First-principles data

DFT-HSE06 gives AgInGe2O6 (R-3) a theoretical bandgap of 2.83 eV.
DFT-PBE gives PbZnS2 (R-3m) (on the lattice of PbCdS2) a theoretical bandgap of 0.27 eV.
HSE06+D3(BJ) gives monoclinic GeS2Se2Si (C2, #5) (C2-type order, 50% pairs of dissimilar atoms) a theoretical bandgap of 2.81 eV.
DFT-PBEsol gives monoclinic OsSbSe (P21/c, #14) ((001) in-plane biaxial strain of +0.8%) a theoretical bandgap of 1.11 eV.